{"compound": "KNaCaH4", "space_group": "P4/nmm", "method": "r2SCAN", "D_calc [g/cm^3]": 1.42, "cohesive energy of the solid [eV/atom]": 2.30}
{"compound": "Ra2Pd2AgTl", "space_group": "Cm", "method": "r2SCAN", "volume per atom [A^3/atom]": 29}
{"compound": "NbRh4", "space_group": "I4/m", "system": "(110) surface", "method": "PBE", "surface formation energy [J/m²]": 2.4}
{"compound": "LaNiIn", "space_group": "P-62m", "system": "compare: structure", "method": "PBEsol against the same structure", "E − E_ref (PBEsol, ref: lower-energy structure in the trial report) [meV/atom]": 25}
{"compound": "B2 TiZn", "space_group": "Pm-3m", "method": "r²SCAN+rVV10", "ΔH_f [eV/atom]": -0.2}
{"compound": "Na2CoIrS4", "space_group": "P2/m", "system": "(001) surface, no spin", "method": "r²SCAN+rVV10", "surface formation energy [J/m²]": 0.8}
{"compound": "CIPS (CIPS)", "method": "r2SCAN", "magnetic moment per atom [Bohr magnetons per atom]": 0.0}
{"compound": "LaZrOs4", "space_group": "P-3m1", "method": "PBE", "volume per atom [A^3/atom]": 18}
{"compound": "TbCuS2", "space_group": "P21/c", "method": "r2SCAN", "remark": "4f moments left out", "magnetic moment per atom [Bohr magnetons per atom]": 0.0}
{"compound": "NbReO6", "space_group": "P21", "method": "r²SCAN+rVV10", "volume per atom [A^3/atom]": 13}
{"compound": "Cs2SnBr6", "space_group": "P63mc", "method": "r²SCAN+rVV10", "D_calc [g/cm^3]": 4.59, "decomposition energy ΔE_d (compound minus competing phases) [meV/atom]": 14, "cohesive energy of the solid [eV/atom]": 2.99}
{"compound": "strontium diazenide", "space_group": "I4/mmm", "method": "r²SCAN+rVV10", "volume per atom [A^3/atom]": 15}
{"compound": "Ta4NbC5", "space_group": "I4/m", "method": "r2SCAN", "volume per atom [A^3/atom]": 11}
{"compound": "BaCu5S4", "space_group": "I-4m2", "system": "element: Cu, temperature: 600, vacancies: 0", "method": "PET-MAD, by classical dynamics", "Cu diffusion activation energy E_a (defect-free crystal, universal MLIP MD) [eV]": 0.25}
{"compound": "LiMg2AlO4", "space_group": "Cmmm", "method": "r2SCAN", "hole self-trapping energy [eV]": 0.85, "ε_STH − ε_VBM [eV]": 2.54}
{"compound": "chalcopyrite silver indium telluride", "method": "r2SCAN", "magnetic moment per atom [Bohr magnetons per atom]": 0.0}